DFT results

galena (PbS) (No. 225), P replacing S
functional: DD-RSH-CAM
minimum P–Pb interatomic distance in charge state -1: 2.85 Å
P dopant offset from the lattice site at q = -1: 0.01 Å